Simulation summary

[DFT (PBE)] GeC in Fm3̄m, no. 225, lattice parameters set to SiC values: elastic tensor component C44 = 250.5 GPa